Crystal	Symmetry	Functional	Result
K<sub>2</sub>Zr(NH<sub>2</sub>)<sub>6</sub>	#167	r2SCAN meta-GGA	one-dimensional rms displacement of K atoms at 0 K 0.075 angstrom; one-dimensional rms displacement of Zr atoms at 0 K 0.042 angstrom; one-dimensional rms displacement of N atoms at 0 K 0.080 angstrom; one-dimensional rms displacement of H atoms at 0 K 0.149 angstrom
Ag<sub>2</sub>GeSeS<sub>2</sub>	#36	r2SCAN meta-GGA	one-dimensional rms displacement of Ag atoms at 0 K 0.060 angstrom; one-dimensional rms displacement of Ge atoms at 0 K 0.044 angstrom; one-dimensional rms displacement of Se atoms at 0 K 0.048 angstrom; one-dimensional rms displacement of S atoms at 0 K 0.057 angstrom
Sm3AgSiS7	P63	r2SCAN meta-GGA	one-dimensional rms displacement of Ag atoms at 0 K 0.042 angstrom; one-dimensional rms displacement of Sm atoms at 0 K 0.036 angstrom; one-dimensional rms displacement of Si atoms at 0 K 0.047 angstrom; one-dimensional rms displacement of S atoms at 0 K 0.051 angstrom
SrAu<sub>2</sub>Ge<sub>2</sub>	#139	r2SCAN meta-GGA	one-dimensional rms displacement of Sr atoms at 0 K 0.044 angstrom; one-dimensional rms displacement of Au atoms at 0 K 0.043 angstrom; one-dimensional rms displacement of Ge atoms at 0 K 0.046 angstrom
TiTa<sub>3</sub>C<sub>4</sub>	#221	r2SCAN meta-GGA	one-dimensional rms displacement of Ti atoms at 0 K 0.038 angstrom; one-dimensional rms displacement of Ta atoms at 0 K 0.026 angstrom; one-dimensional rms displacement of C atoms at 0 K 0.049 angstrom
Heusler Rh<sub>2</sub>CuSn	-	r2SCAN meta-GGA	one-dimensional rms displacement of Rh atoms at 0 K 0.035 angstrom; one-dimensional rms displacement of Cu atoms at 0 K 0.042 angstrom; one-dimensional rms displacement of Sn atoms at 0 K 0.033 angstrom
BaMoO<sub>4</sub>	#141	r2SCAN meta-GGA	one-dimensional rms displacement of Ba atoms at 0 K 0.039 angstrom; one-dimensional rms displacement of Mo atoms at 0 K 0.039 angstrom; one-dimensional rms displacement of O atoms at 0 K 0.071 angstrom
Ag6MgF8	R-3	r2SCAN meta-GGA	one-dimensional rms displacement of Ag atoms at 0 K 0.049 angstrom; one-dimensional rms displacement of Mg atoms at 0 K 0.052 angstrom; one-dimensional rms displacement of F atoms at 0 K 0.071 angstrom
Hf<sub>2</sub>ZrGeO<sub>8</sub>	#121	r2SCAN meta-GGA	one-dimensional rms displacement of Hf atoms at 0 K 0.029 angstrom; one-dimensional rms displacement of Zr atoms at 0 K 0.032 angstrom; one-dimensional rms displacement of Ge atoms at 0 K 0.033 angstrom; one-dimensional rms displacement of O atoms at 0 K 0.054 angstrom
Co<sub>5</sub>Ge	#65	r2SCAN meta-GGA	one-dimensional rms displacement of Co atoms at 0 K 0.041 angstrom; one-dimensional rms displacement of Ge atoms at 0 K 0.039 angstrom
TaPd<sub>5</sub>Cu<sub>2</sub>	#139	r2SCAN meta-GGA	one-dimensional rms displacement of Ta atoms at 0 K 0.031 angstrom; one-dimensional rms displacement of Pd atoms at 0 K 0.035 angstrom; one-dimensional rms displacement of Cu atoms at 0 K 0.043 angstrom
Fe<sub>2</sub>SiO<sub>4</sub>	#148	r2SCAN+U	one-dimensional rms displacement of Fe atoms at 0 K 0.041 angstrom; one-dimensional rms displacement of Si atoms at 0 K 0.039 angstrom; one-dimensional rms displacement of O atoms at 0 K 0.054 angstrom
Ge<sub>3</sub>SeS<sub>2</sub>	#11	r2SCAN+rVV10	one-dimensional rms displacement of Ge atoms at 0 K 0.052 angstrom; one-dimensional rms displacement of Se atoms at 0 K 0.048 angstrom; one-dimensional rms displacement of S atoms at 0 K 0.058 angstrom
SrSc<sub>2</sub>O<sub>4</sub>	#227	r2SCAN meta-GGA	one-dimensional rms displacement of Sr atoms at 0 K 0.039 angstrom; one-dimensional rms displacement of Sc atoms at 0 K 0.042 angstrom; one-dimensional rms displacement of O atoms at 0 K 0.056 angstrom
Zn<sub>3</sub>In<sub>2</sub>Te<sub>6</sub>	#146	r2SCAN+rVV10	one-dimensional rms displacement of Zn atoms at 0 K 0.052 angstrom; one-dimensional rms displacement of In atoms at 0 K 0.043 angstrom; one-dimensional rms displacement of Te atoms at 0 K 0.041 angstrom
AgCr<sub>3</sub>O<sub>8</sub>	#12	r2SCAN+U	one-dimensional rms displacement of Ag atoms at 0 K 0.045 angstrom; one-dimensional rms displacement of Cr atoms at 0 K 0.039 angstrom; one-dimensional rms displacement of O atoms at 0 K 0.062 angstrom
PrMgPt	#189	r2SCAN meta-GGA	one-dimensional rms displacement of Pr atoms at 0 K 0.038 angstrom; one-dimensional rms displacement of Mg atoms at 0 K 0.059 angstrom; one-dimensional rms displacement of Pt atoms at 0 K 0.036 angstrom
BaS<sub>2</sub>	#140	r2SCAN+rVV10	one-dimensional rms displacement of Ba atoms at 0 K 0.040 angstrom; one-dimensional rms displacement of S atoms at 0 K 0.058 angstrom
RhRuF<sub>6</sub>	#148	r2SCAN meta-GGA	one-dimensional rms displacement of Rh atoms at 0 K 0.032 angstrom; one-dimensional rms displacement of Ru atoms at 0 K 0.032 angstrom; one-dimensional rms displacement of F atoms at 0 K 0.059 angstrom
MoCr<sub>2</sub>Si<sub>6</sub>	#21	r2SCAN meta-GGA	one-dimensional rms displacement of Mo atoms at 0 K 0.028 angstrom; one-dimensional rms displacement of Cr atoms at 0 K 0.035 angstrom; one-dimensional rms displacement of Si atoms at 0 K 0.045 angstrom
Sc<sub>3</sub>N<sub>2</sub>	#164	r2SCAN meta-GGA	one-dimensional rms displacement of Sc atoms at 0 K 0.040 angstrom; one-dimensional rms displacement of N atoms at 0 K 0.053 angstrom
Pd<sub>2</sub>NbAl	#123	r2SCAN meta-GGA	one-dimensional rms displacement of Pd atoms at 0 K 0.036 angstrom; one-dimensional rms displacement of Nb atoms at 0 K 0.036 angstrom; one-dimensional rms displacement of Al atoms at 0 K 0.049 angstrom
SrCaF<sub>4</sub>	#141	r2SCAN meta-GGA	one-dimensional rms displacement of Sr atoms at 0 K 0.039 angstrom; one-dimensional rms displacement of Ca atoms at 0 K 0.048 angstrom; one-dimensional rms displacement of F atoms at 0 K 0.062 angstrom
clinopyroxene CaZnGe2O6	C2/c	r2SCAN meta-GGA	one-dimensional rms displacement of Ca atoms at 0 K 0.049 angstrom; one-dimensional rms displacement of Zn atoms at 0 K 0.042 angstrom; one-dimensional rms displacement of Ge atoms at 0 K 0.035 angstrom; one-dimensional rms displacement of O atoms at 0 K 0.057 angstrom